Simulation summary

TiAlN₂ (space group I4₁/amd), V_Al–P complex, P coordinated to 3 N, one Ti atom shifted from its own site onto the Al sublattice, vacancy formation energy included, P referenced to P2 gas and removed Al to elemental Al; r2SCAN (remark: not checked against measurements); solution energy (without zero-point energy): 4.03 eV; solution energy (with zero-point energy): 4.08 eV
Si₂H₆ adsorbed on the Cl-precovered (6.9 nm⁻²), Ni/Si-terminated NiSi(111) surface, supercell area of 1.16 nm²; rev-vdW-DF2 (remark: this method missed its lab check on clean surfaces; an adsorbed state may be short-lived; it binds differently on the clean surface); change in adsorption energy from the clean surface (positive if weaker): -0.02 eV
(101)-oriented α-cristobalite SiO₂ with a single-silanol surface concentration of 4.9 × 10¹⁴ cm⁻², N atom (in C7H10HfN; bonded to 2 C and Hf; accepting an H bond from O) of the adsorbed product of the step O-Hf(C5H5)(NMe2)2* → O-Hf(C5H5)(NMeCH2)* + HNMe2 (earlier: HfCp(NMe2)3 binds at O-H and loses NMe2 as HNMe2), at a coverage of 0.61/nm²; r2SCAN ΔSCF on r2SCAN+rVV10 geometries (remark: not checked against measurements; the product may have lower forms); core-level N 1s binding-energy shift (relative to N bonded to 2 C and Hf in gaseous HfCp(NMe2)3, a mean over 3 such atoms): -0.13 eV; initial-state part of the N 1s shift (relative to N bonded to 2 C and Hf in gaseous HfCp(NMe2)3, a mean over 3 such atoms): 0.43 eV; final-state (screening) part of the N 1s shift (relative to N bonded to 2 C and Hf in gaseous HfCp(NMe2)3, a mean over 3 such atoms): -0.56 eV
Te-doped β-Ga₂O₃ (C2/m, 4.17% of Ga sites substituted, 1.6×10²¹ cm⁻³), periodic array of neutral dopants, site beside 6 O, at the undoped r2SCAN lattice, lowest competing form, site symmetry m; r2SCAN (remark: not checked against measurements); energy relative to the preferred form with site symmetry m: 0.06 eV; mean nearest-neighbor distance of Te: 2.151 Å; shortest nearest-neighbor distance of Te: 2.050 Å; longest nearest-neighbor distance of Te: 2.277 Å; displacement of Te from the lattice site: 0.09 Å
MgO (space group Fm-3m), Sc on Mg's site next to Sc on Mg's site, charge 0, spin 1, about D2h symmetry, nucleus: Sc with 6 O at 2.17 to 2.25 Å, part of the defect and with the most spin, mean of 2 alike; r2SCAN on HSE06 geometries (remark: not checked against measurements; the sign means little, as η is near 1); quadrupole coupling eQVzz/h of ⁴⁵Sc: 4.55 MHz
reaction Ir(C2H4)2(Cp)* + H* → Ir(C2H4)2* + CpH* on Ir(211) precovered with 5.5 H per nm², supercell area of 1.82 nm²; rev-vdW-DF2 (remark: an earlier saddle may be higher); Ir-C distance in the transition state (breaking bond): 2.80 Å; C-H distance in the transition state (forming bond): 1.43 Å; magnitude of the transition state's imaginary frequency (rigid slab): 640 cm-1; net Bader charge on the adsorbate in the transition state: -0.20 e; zero-point correction to the forward barrier: 0.00 eV
gas-phase dissociation BCl2(OPh) → BCl(OPh) + Cl; CCSD(T)//ωB97X-D3(BJ) (remark: not checked against measurements); bond dissociation energy at 0 K: 5.13 eV
gaseous nBuOH, name: 1-butanol; binary-encounter-Bethe (BEB) theory on G0W0 levels//ωB97X-D3(BJ) (remark: not checked against measurements); total electron-impact ionization cross section at 12 eV: 0.119 Å²; total electron-impact ionization cross section at 15 eV: 1.35 Å²; total electron-impact ionization cross section at 20 eV: 4.30 Å²; total electron-impact ionization cross section at 30 eV: 8.86 Å²; total electron-impact ionization cross section at 50 eV: 12.7 Å²; total electron-impact ionization cross section at 70 eV: 13.7 Å²